Simulation summary

r2SCAN+rVV10 run on α-cristobalite SiO2(101) with 4.9 Si-CH3 per nm², etch step (*O)3Si(CH3) + HCl(g) → (*O)3SiCl + CH4(g) (HCl replacing CH3), in-plane cell area of 1.63 nm² finished: r(Si–Cl) (newly formed bond, product) = 2.04 Å
r2SCAN+rVV10 run on Si(111):H with one H per top Si, etch step Cl(g) → Cl (on the site's own Si), with the surface's Si-Si (the named bond) parted (the first reaction of Cl• near the Si-Si back bond of (*Si)2SiCl2; once the site has reacted with 1 HCl), cell area 1.15 nm² (remark: the path was followed in a higher electronic state) finished: length of the Si–Cl bond formed in the reaction, in the product geometry = 2.07 Å